When CaAg2SnTe4 (I-42m) is calculated with SevenNet-l3i5 (machine-learned potential), the compression modulus is 33 GPa. When Rb2BaThS4 (P2/m) is calculated with r²SCAN+D3(BJ)-ATM+SOC, the me* is 0.73 mₑ. We ran DD-RSH-CAM on InN6Y5 (#10) (+2.4% biaxial strain parallel to (010), zero out-of-plane strain) and found that its theoretical bandgap is 1.8 eV. We ran LDA on AsBaGa (#156) (remark: without LO-TO splitting) and found that its highest Γ-point phonon frequency is 181 1/cm. We ran LDA on CaCsI6La (#149) (remark: doubtful: it relaxed to a cell whose proportions differ from the given one's by over 8%) and found that its compression modulus is 14 GPa. We ran PET-OMat-S (machine-learned potential) on BIn3N4 (#215) and found that its compression modulus is 152 GPa. We ran LDA on As5Ga4In (#44) (remark: doubtful: it includes the strain energy of another functional's geometry) and found that its E_form is -0.3 eV per atom. We ran GGA-PBEsol on BCo2GeLu (#107) (in the LaCo2BGe lattice) and found that its density of states within about 0.2 eV of the Fermi energy is 0.556 states/eV per atom, its Drude plasma energy ħω_p averaged over directions is 3.860 eV, its intraband plasma frequency ωp (E ∥ ab) is 3.309 eV, its intraband plasma energy for polarisation parallel to the c axis is 4.774 eV, its orientationally averaged ρλ figure of merit is 13.31 10⁻¹⁶ Ω m² and its resistivity–mean free path product in the basal plane is 18.31 10⁻¹⁶ Ω m². When TaV (#129) (4:4 superlattice) is calculated with r²SCAN, the crystal density is 12.21 g/cm3, the average nearest-neighbor distance ⟨dNN⟩ is 2.706 angstrom, the lattice constant a is 3.177 angstrom, the lattice parameter c is 12.50 angstrom, the avg. distance from Ta to its 8 NNs is 2.821 angstrom and the avg. distance from V to its 8 NNs is 2.659 angstrom. When wolframite-type O4ScTa (under uniaxial strain of -2% in the [010] direction) is calculated with G0W0+BSE, the binding energy Eb of the lowest-energy direct exciton is 0.669 eV and the RI at 589 nm (incl. excitons) is 2.205. We ran GGA-PBEsol on Bi3Ga3InP (#25) (in the InGa3PSb3 lattice) and found that its density of states within about 0.2 eV of the Fermi energy is 0.147 states/eV per atom. When RbTlSe (R3m) is calculated with vdW-DF-C09, the average volume per atom is 36 Å³/atom.